Simulation summary

Calculations on tricarbonyl(trimethylenemethane)ruthenium adsorbed on a full inhibitor layer of butanoic acid (bound by nPrCOOH + NH2* → C4H7O2* + NH3; 4.3 per nm²), less one molecule per cell, on a-Si3N4 slab terminated by NH2 (4.3 nm⁻²) and NH (4.3 nm⁻²) (cell footprint 1.16 nm², gas pressure set to 10 Pa) with transition-state theory on rev-vdW-DF2//r2SCAN+rVV10 (remark: not checked against measurements; one patch of a glass that a learned potential made; the slab has a lower form; with estimated vibrations) yield a log10 θ_mol,eq (fractional, non-reactive) at 250 °C of -9.3. Calculations on (cyclopentadienyl)tris(dimethylamido)hafnium adsorbed on a full inhibitor layer of butyltrihydroxysilane (bound by Si(nBu)(OH)3 + H* → SiC4H11O2* + H2O; 2.8 per nm²) on amorphous SiO2 with 4.1 OH per nm² (1.45 nm² cell, gas at 10 Pa) with transition-state theory on ωB97M-V//r2SCAN+rVV10 (remark: not checked against measurements; one patch of a glass that a learned potential made; the slab has a lower form; with estimated vibrations) yield a log10 θ_mol,eq (fractional, non-reactive) at 250 °C of -5.2. Calculations on tricarbonyl(trimethylenemethane)ruthenium adsorbed on a-HfO2 with an OH site density of 6.7 sites/nm² (cell footprint 1.19 nm², gas pressure set to 10 Pa) with transition-state theory on HSE06-D3(BJ)//r2SCAN+rVV10 (remark: not checked against measurements; one patch of a glass that a learned potential made) yield a log10 θ_mol,eq (fractional, non-reactive) at 250 °C of -3.6. With transition-state theory on optB88-vdW//r2SCAN+rVV10, we obtain for HfCl4 adsorbed on a full inhibitor layer of 3-hexyne (bound by hexyne → C6H9* + ½ H2; 3.2 per nm²) on clean (0001) surface of ruthenium (cell footprint 1.57 nm², gas pressure set to 10 Pa) (remark: not checked against measurements; with estimated vibrations) a log10 θ_mol,eq (fractional, non-reactive) at 250 °C of -7.9. With transition-state theory on r2SCAN+rVV10, we obtain for Mo(CO)6 adsorbed on a full inhibitor layer of benzotriazole (bound by benzotriazole + OH* → C6H4N3* + H2O; 3.6 per nm²), less one molecule per cell, on a-Al2O3 with an OH site density of 7.2 sites/nm² (cell footprint 1.11 nm², gas pressure set to 10 Pa) (remark: not checked against measurements; one patch of a glass that a learned potential made; the slab has a lower form; with estimated vibrations) a log10 θ_mol,eq (fractional, non-reactive) at 250 °C of -6.4. With transition-state theory on rev-vdW-DF2//r2SCAN+rVV10, we obtain for (cyclopentadienyl)tris(dimethylamido)hafnium adsorbed on a full inhibitor layer of hexanethiol (bound by HexSH → C6H13S* + ½ H2; 6.1 per nm²), less one molecule per cell, on clean (110) surface of tungsten (cell footprint 1.48 nm², gas pressure set to 10 Pa) (remark: not checked against measurements; the reference layer relaxed to a lower form; with estimated vibrations) a log10 θ_mol,eq (fractional, non-reactive) at 250 °C of -9.5. With transition-state theory on r2SCAN+rVV10, we obtain for (cyclopentadienyl)tris(dimethylamido)hafnium adsorbed on a full inhibitor layer of butylphosphonic acid (bound by BuPO3H2 → PC4H10O3* + ½ H2; 5.4 per nm²) on clean (111) surface of copper (cell footprint 1.48 nm², gas pressure set to 10 Pa) (remark: not checked against measurements; with estimated vibrations) a log10 θ_mol,eq (fractional, non-reactive) at 250 °C of -10.5. With transition-state theory on rev-vdW-DF2//r2SCAN+rVV10, we obtain for MoCl5 adsorbed on a full inhibitor layer of thiophene (bound by thiophene → C4H3S* + ½ H2; 3.9 per nm²) on bare TiN(100) (1.78 nm² cell, gas at 10 Pa) (remark: not checked against measurements; with estimated vibrations) a log10 θ_mol,eq (fractional, non-reactive) at 400 °C of -0.2.